First-principles data

crystal	space group	system	functional	remark	result
NiSi2	Fm-3m	+2% biaxial strain in the (001) plane, other dimensions held	WC	-	density of states within about 0.2 eV of the Fermi level 0.306 states/eV per atom; mean Fermi velocity 6.808 10⁵ m/s
Al5PAs4	R3m	on the lattice of Ga5PAs4	r2SCAN	-	theoretical band gap 1.74 eV
LiCa2NS	P4/mmm	-	PET-OMat-S (machine-learned potential)	-	lowest optical phonon at the zone centre (negative if imaginary) 86.33 cm⁻¹
Ta3W2	R-3m	-	vdW-DF3-opt2	-	volume 16.9 Å³/atom
CuAlSn2O6	R3	at 8 GPa	PBEsol	-	lowest optical phonon at the zone centre (negative if imaginary) 95.15 cm⁻¹
AgGaPH	P3m1	on the lattice of KGaPH	HSE06	-	theoretical smallest direct gap 1.511 eV
CsIn3Br4	Cmmm	-	MN15-L	-	theoretical band gap 1.83 eV
D019 Ni3Sn	-	-0.8% biaxial strain in the (0001) plane	PET-OMAD-S (machine-learned potential)	without LO-TO splitting	highest zone-center phonon frequency 275 cm-1